ordered Sn0.5Si0.5O2 (space group P-3m1) by DFT (PBEsol) => B0 102 GPa
ordered AlP0.75As0.25 (space group Amm2), with the lattice vectors of Ga4P3As by DFT (PBEsol) => B0 88 GPa
La2FeCoSi2 (space group P-4m2) by PET-OMat-S (machine-learned potential) => B0 71 GPa
CdBeSSe (space group P3m1) by MACE-MPA-0 (machine-learned potential) => B0 58 GPa
gamma′-Fe4C by PET-OMat-S (machine-learned potential) => B0 200 GPa
Ga3NPAs (space group P3m1) by DFT (PBEsol) => B0 91 GPa
AsSbSe2Te (space group R3m) by PBE+D3(BJ) => B0 44 GPa
LiVO2 (space group P4/mmm) by DFT (PBEsol) (remark: not the ground state) => B0 198 GPa
CdSnGe2O4 (space group I4mm) by DFT-LDA => B0 76 GPa
GeHf2C2Sn (space group P3m1) by PET-MAD-S 1.6 (machine-learned potential) => B0 113 GPa
PbCd2I6 (space group R3m) by MACE-MPA-0+D3(BJ) (machine-learned potential) => B0 15 GPa
Li3BaGaTe4 (space group P-43m) by DFT (PBEsol) => B0 31 GPa